Calculated properties

| Formula | System | Functional | Remark | Result |
|---|---|---|---|---|
| a-HfO2 functionalized with OH at 6.7 groups/nm² | I atom (bonded to Ti, and to Hf of the surface) of intact adsorbed TiI4, surface coverage 0.84 nm⁻² | r²SCAN ΔSCF on r²SCAN+rVV10 geometries | not checked against measurements; one small patch, and a learned potential made the glass | core-level I 3d5/2 binding-energy shift (relative to I bonded to Ti in gaseous titanium tetraiodide) -2.71 eV; initial-state part of the I 3d5/2 shift (relative to I bonded to Ti in gaseous titanium tetraiodide) -1.72 eV; final-state (screening) part of the I 3d5/2 shift (relative to I bonded to Ti in gaseous titanium tetraiodide) -0.99 eV |
| clean monoclinic ZrO2(-111) surface | I atom (bonded to Hf, and to 2 Zr of the surface) of intact adsorbed HfI4, surface coverage 0.75 nm⁻² | HSE06 ΔSCF on r²SCAN+rVV10 geometries | not checked against measurements | I 3d5/2 core-electron binding energy shift (ΔCEBE) relative to I bound to Hf in an isolated HfI4 molecule -1.82 eV |